Simulation summary

[r²SCAN] AgIn3 in P-3m1: density of states within about 0.2 eV of the Fermi level = 0.430 states/eV per atom, mean Fermi velocity = 10.92 10⁵ m/s
[PET-OMAD-S (machine-learned potential)] rutile ruthenium dioxide: shear modulus (Hill average) = 91.83 GPa, Young's modulus (Hill average) = 246.9 GPa, elastic constant C11 = 289.8 GPa, elastic constant C12 = 249.8 GPa, elastic constant C13 = 194.8 GPa, elastic constant C33 = 575.3 GPa
[GFN1-xTB (tight binding)] CuAu-ordered Ga0.5Al0.5As, (110)-plane biaxial strain: +1.2%: energy relative to the unstrained cell = 1.617 meV/atom, mean in-plane stress, positive in tension = 0.925 GPa
[PBEsol] fcc iridium in #225, +4.5% shear deformation between [001] and [110]: mean distance to the nearest neighbour = 2.665 Å, shortest distance from Ir to its first shell of neighbours = 2.665 Å, longest distance from Ir to its first shell of neighbours = 2.752 Å